Computed values

AM05 gives CrGe₂ (P6₂22) (remark: doubtful: it includes the strain energy of another functional's geometry) an E_f of 0.0 eV/atom.

PBEsol predicts that PtBaSe (P6₃/mmc) has an E_f of -1.2 eV/atom.

BEEF-vdW gives RhCu (R-3m) an E_f of 0.1 eV/atom.

HSE06 gives Pb₅Sn₂Si (R3m) an E_f of 0.3 eV/atom.

rev-vdW-DF2 predicts that Rh2Sn3Pb (Fmm2) (remark: doubtful: it includes the strain energy of another functional's geometry) has an E_f of -0.2 eV/atom.

r2SCAN gives Sc2CoRu2Ir (C2/m) an E_f of -0.5 eV/atom.

WC predicts that ordered ZrPtSn₀.₅Si₀.₅ (R3m) (remark: doubtful: it includes the strain energy of another functional's geometry) has an E_f of -1.0 eV/atom.

PBEsol predicts that Sn₃Cd₃S₄Se₂ (P3m1) has an E_f of -0.5 eV/atom.